Simulation summary

Crystal	System	Method	W–O distance to the leaving group [angstrom]	Unsigned wavenumber of the imaginary mode [1/cm]	Length of the partially formed W-O bond [angstrom]	Entering group–reaction centre–leaving group angle [°]
second activated complex formed as H3PO4 splits the tungsten–oxygen bond of WO2(OH)-OWO2OH (a cluster mimicking WO3) in aqueous solution	no further explicit waters, etchant at 1 mol/L, a path on which the metal first binds the new group; at this point: W-O forms	B3LYP-D4/C-PCM	1.920	74	2.785	84